## Y2Ga3Al3(BO3)8 (P1)
HSE06 results
calculated band gap with spin-orbit coupling: 7.12 eV

## Bi5O12Sb2 (C2/m)
r2SCAN results
calculated band gap with spin-orbit coupling: 0.00 eV

## La4OsPtBr2 (P2/m)
r²SCAN+rVV10 results
calculated band gap with spin-orbit coupling: 0.00 eV

## Cl6PuV (C2/m)
r²SCAN+U+rVV10 results
calculated band gap with spin-orbit coupling: 0.00 eV

## CdN8Na4U3 (R-3m)
HSE06 results
calculated band gap with spin-orbit coupling: 1.93 eV

## AuMg2SrZn (I4mm)
r2SCAN results
calculated band gap with spin-orbit coupling: 0.00 eV

## Ga3Ge2PtScY2 (Amm2)
r2SCAN results
calculated band gap with spin-orbit coupling: 0.00 eV

## BiSb2Sc3 (C2/c)
HSE06 results
calculated band gap with spin-orbit coupling: 0.00 eV

## CaY4Bi5 (Immm)
r²SCAN+rVV10 results
calculated band gap with spin-orbit coupling: 0.00 eV

## GaTe5Y5 (C2/m)
HSE06 results
calculated band gap with spin-orbit coupling: 0.00 eV

## HfNi15Zn4 (P4/mmm)
r2SCAN results
calculated band gap with spin-orbit coupling: 0.00 eV

## Au6SbSn2 (C2/m)
r2SCAN results
calculated band gap with spin-orbit coupling: 0.00 eV

## Mg3NiPt2Y3 (P-62m)
r2SCAN results
calculated band gap with spin-orbit coupling: 0.00 eV

## β-LaSc3(BO3)4 (R32)
HSE06 results
calculated band gap with spin-orbit coupling: 5.90 eV

## Mn7W(PO4)12 (P1)
r²SCAN+U results
calculated band gap with spin-orbit coupling: 0.00 eV

## BiRuSc4 (C2/c)
r2SCAN results
calculated band gap with spin-orbit coupling: 0.00 eV

## CeCoH2Sn (P63/mmc)
r2SCAN results
calculated band gap with spin-orbit coupling: 0.00 eV

## Na3S6ScU2 (C2/m)
r2SCAN results
calculated band gap with spin-orbit coupling: 0.00 eV

## GePd5Sn (P4/mmm)
HSE06 results
calculated band gap with spin-orbit coupling: 0.00 eV

## Cr4PtRh7 (P-1)
r2SCAN results
calculated band gap with spin-orbit coupling: 0.00 eV

## Ca2N2Sn (Cmce)
HSE06 results
calculated band gap with spin-orbit coupling: 0.00 eV

## SnGe (F-43m)
HSE06 results
calculated band gap with spin-orbit coupling: 0.00 eV

## As3AuBa2 (Fmmm)
HSE06 results
calculated band gap with spin-orbit coupling: 0.00 eV

## CuPtZn6 (R-3m)
r2SCAN results
calculated band gap with spin-orbit coupling: 0.00 eV